Calculations on BiPbRb [P63mc] with PBEsol (remark: doubtful) yield a static dielectric constant of 20.9.
Calculations on Ag4TeSeS6 [P1] with LAK (remark: doubtful: it includes the strain energy of another functional's geometry) yield a formation energy of -0.14 eV per atom.
With HSE06, we obtain for Pd2Si [Fm-3m] a formation energy of -0.74 eV per atom. In experiments on Pd2Si (P-62m), the formation enthalpy is -240.2 kJ/mol, or -0.8297 eV/atom.
With HSE06+D3, we obtain for Sb4SSe3Te2 [R3m] a computed smallest direct gap of 0.717 eV and a hole mass (harmonic mean over directions) of 1.696 m_e.